Calculated properties

DD-PBE0 on HSE06 geometries run on w-AlN, Ti-Li pair (TiAl–LiAl), charge 0, spin 1/2, about Cs symmetry, nucleus: Al with 4 N at 1.87 to 1.90 Å, 1.89 Å from the atom with the most spin finished: ²⁷Al CQ = 4.52 MHz, net unpaired spin inside the atomic Voronoi polyhedron = -0.001 electrons
r2SCAN on HSE06 geometries run on alpha-Al2O3 in R-3c, Y-C pair (YAl–CO), charge +1, spin 1/2, about C1 symmetry, nucleus: Al with 5 O at 1.86 to 1.99 Å and 1 C at 2.10 Å, 2.1 Å from the atom with the most spin (remark: a lower, rearranged state exists) finished: ²⁷Al CQ = -3.47 MHz, net unpaired spin inside the atomic Voronoi polyhedron = 0.029 electrons
PBEsol on HSE06 geometries run on wurtzite ZnO, Cu-Al pair (CuZn–AlZn), charge +1, spin 1/2, about Cs symmetry, nucleus: Al with 4 O at 1.77 to 1.79 Å, part of the defect, 3.28 Å from the atom with the most spin finished: ²⁷Al CQ = -0.70 MHz, net unpaired spin inside the atomic Voronoi polyhedron = 0.000 electrons
r2SCAN on HSE06 geometries run on Si2N2O in Cmc21, Al on Si's site next to P on Si's site, charge +1, spin 1/2, about C1 symmetry, nucleus: Al with 1 O at 1.74 Å and 3 N at 1.79 to 1.92 Å, part of the defect, 1.92 Å from the atom with the most spin finished: ²⁷Al CQ = 9.63 MHz, net unpaired spin inside the atomic Voronoi polyhedron = -0.005 electrons
PBEsol on HSE06 geometries run on m-ZrO2, Ta-Al pair (TaZr–AlZr), charge -1, spin 1/2, about C1 symmetry, nucleus: Al with 6 O at 1.86 to 2.12 Å, part of the defect, 3.77 Å from the atom with the most spin finished: ²⁷Al CQ = -3.15 MHz, net unpaired spin inside the atomic Voronoi polyhedron = 0.001 electrons
PBEsol on HSE06 geometries run on β-Ga2O3, Mg-Al pair (MgGa–AlGa), charge 0, spin 1/2, on the Ga site with 6 O at a mean 2.00 Å and the Ga site with 6 O at a mean 2.00 Å, about C1 symmetry, nucleus: Al with 6 O at 1.88 to 2.00 Å, part of the defect, 2.0 Å from the atom with the most spin finished: ²⁷Al CQ = 3.11 MHz, net unpaired spin inside the atomic Voronoi polyhedron = -0.005 electrons
PBEsol on HSE06 geometries run on rutile GeO2 in P42/mnm, Al on Ge's site next to Al on Ge's site, charge 0, spin 1, about Cs symmetry, nucleus: Al with 6 O at 1.85 to 2.02 Å, part of the defect, 2.02 Å from the atom with the most spin (remark: not a gapped ground state in this method) finished: ²⁷Al CQ = -4.40 MHz, net unpaired spin inside the atomic Voronoi polyhedron = -0.005 electrons
HSE06 run on HfZrO4 in Pc, W-Al pair (WHf–AlHf), polar orthorhombic phase, Hf and Zr in alternate (001) planes, charge 0, spin 1/2, about C1 symmetry, nucleus: Al with 6 O at 1.89 to 2.13 Å, part of the defect, 3.76 Å from the atom with the most spin (remark: the sign means little, as η is near 1) finished: ²⁷Al CQ = 2.88 MHz, asymmetry parameter η = 0.95